First-principles data

| Formula | Space group | Case | Theory | Remark | Result |
|---|---|---|---|---|---|
| VPBr | - | 2D sheet, -1% biaxial strain in its plane | DFT (PBEsol) | - | density of states within about 0.2 eV of the Fermi level 0.900 states/eV per atom; largest spin moment on one atom 0.234 μB; energy relative to the unstrained cell 2.285 meV/atom; mean in-plane stress, positive in tension -1.121 N/m |
| AlNbP2Cl2 | P2/m | - | DFT (PBEsol) | doubtful | density of states within about 0.2 eV of the Fermi level 0.538 states/eV per atom |
| ZrSSe | P63mc | - | PBE+D3(BJ) | doubtful | density of states within about 0.2 eV of the Fermi level 0.175 states/eV per atom |
| TaSiC2 | Pmm2 | - | rSCAN | - | density of states within about 0.2 eV of the Fermi level 0.303 states/eV per atom; mean Fermi velocity 4.197 10⁵ m/s |
| Ca3Zr3Sn2C2 | P-4m2 | -1% biaxial strain in the (100) plane | DFT (PBE) | - | density of states within about 0.2 eV of the Fermi level 0.515 states/eV per atom; energy relative to the unstrained cell 2.627 meV/atom; mean in-plane stress, positive in tension -2.039 GPa |
| IrNiGeSi | P4mm | - | DFT (PBEsol) | - | density of states within about 0.2 eV of the Fermi level 0.393 states/eV per atom; mean Fermi velocity 4.760 10⁵ m/s |
| FeCo4 | I4/mmm | +1% uniaxial strain along [100] | DFT (PBEsol) | - | density of states within about 0.2 eV of the Fermi level 0.976 states/eV per atom; spin polarisation near the Fermi level -60.09 %; largest spin moment on one atom 2.447 μB; energy relative to the unstrained cell 0.972 meV/atom; uniaxial stress, positive in tension 2.808 GPa |
| CeHf | R-3m | - | TPSS | - | density of states within about 0.2 eV of the Fermi level 2.379 states/eV per atom; mean Fermi velocity 2.646 10⁵ m/s |